First-principles data

Task: estimate the DFT (LDA) result for the (110) facet of cubic PuRu (Pm-3m) (9.4 Å film) (remark: doubtful).
Answer: surface energy 1.43 J/m2

Q: What does DFT-r2SCAN give for the (100) facet of monoclinic Ga6PAs5 (C2) (6.0 Å film)?
A: The surface energy is 0.77 J/m2.

Q: What does DFT-r2SCAN give for the (100) facet of monoclinic Ta4In (C2/m) (6.8 Å film) (remark: doubtful: the cells may differ in a second way, such as a distortion that only some of them made, so their differences needn't come from the stated change)?
A: The surface energy is 3.61 J/m2.

Task: estimate the DFT-HSE06 result for the (001) facet of monoclinic TiVO4 (P21/m) (17.9 Å film).
Answer: surface energy 0.82 J/m2

Task: estimate the DFT-HSE06 result for the (110) facet of tetragonal Ti2Te (I4/mmm) (12.3 Å film) (remark: doubtful: it includes the strain energy of another functional's geometry).
Answer: surface energy 1.14 J/m2

Task: estimate the DFT-HSE06 result for the (100) facet of orthorhombic Cs3VO2S2 (Imm2) (6.5 Å film) (remark: doubtful: it includes the strain energy of another functional's geometry).
Answer: surface energy 0.05 J/m2

Q: What does DFT-PBEsol give for the (10-10) facet of rhombohedral Sc4AgZn2Al (R-3m) (6.8 Å film)?
A: The surface energy is 1.58 J/m2.

Task: estimate the r2SCAN+SOC result for the (110) facet of cubic VRu2Zn (Fm-3m) (6.3 Å film) (remark: doubtful: it includes the strain energy of another functional's geometry).
Answer: surface energy 2.42 J/m2